With r²SCAN, we obtain for KInS₂ (space group No. 166) an energy above the ground-state hull of 34 meV atom⁻¹, an E_coh of 3.42 eV/atom and a calculated density of 3.77 g cm⁻³.
Calculations on TaNb₂Te₄Se₂ (space group No. 156) with r²SCAN+rVV10 yield a distance between the nearest tantalum and selenium atoms of 2.64 angstrom and a distance between the nearest niobium and tellurium atoms of 2.79 angstrom.
Calculations on Cr₅S₈ (space group No. 12) with r²SCAN yield a plasma frequency ω_p of 1.23 eV, a square root of the mean-square Fermi velocity of 2.33 ×10⁵ m/s, a λ × ρ_0 of 79.6 ×10⁻¹⁶ Ω m², an ω_p,min of 0.78 eV, a Drude plasma energy (maximum over directions) of 1.47 eV and a ρ × λ (best axis) of 58.7 ×10⁻¹⁶ Ω m².
Calculations on BaPdPtAl (space group No. 160) with r²SCAN yield an ε′(633 nm) of -4.7 and an ε_2 at 633 nm of 10.
With r²SCAN, we obtain for scheelite-type NaGdW₂O₈ (space group No. 82) a magnetisation μ_0M of 0.53 T.
With r²SCAN, we obtain for Mg₄PdGa₂ (space group No. 65) a computed electronic band gap of 0.00 eV.
Calculations on Zr4AgZn (space group P4/mmm) with r²SCAN yield a formation energy of -0.15 eV/atom.
With r²SCAN+rVV10, we obtain for In(TeO3)Br (space group P21/c) a 5p-projected electron count per Te site in the occupied bands of 1.9, an occupied Te 5p band centre relative to the VBM of -4.17 eV, a 4p-projected electron count per Br site in the occupied bands of 5.4, an occupied Br 4p band centre relative to the VBM of -1.35 eV, a 2p-projected electron count per O site in the occupied bands of 4.9 and an occupied O 2p band centre relative to the VBM of -2.67 eV.